Computed values

[PBEsol] chromic bromide, 2D slab, +1% biaxial strain in its plane: total magnetic moment per atom = 0.8 μ_B/atom
[PBEsol] CrZn3As2Cl2 (Cmm2): total magnetic moment per atom = 0.5 μ_B/atom
[PBE] NiTiF6 (Fm-3m), on the lattice of NiZrF6: total magnetic moment per atom = 0.2 μ_B/atom
[PBE] ZrCoAl (Amm2): total magnetic moment per atom = 0.0 μ_B/atom
[PBEsol] Sr4RuIrO8 (C2/m), -3% biaxial strain in the (010) plane (remark: doubtful): total magnetic moment per atom = 0.0 μ_B/atom
[LDA] GdLaPd4 (F-43m), +2% biaxial strain in the (001) plane: total magnetic moment per atom = 1.2 μ_B/atom
[r2SCAN] NaLi3Fe4O8 (P-1): total magnetic moment per atom = 0.0 μ_B/atom
[LDA] TaCo2 (Fd-3m), on the lattice of HfCo2: total magnetic moment per atom = 0.2 μ_B/atom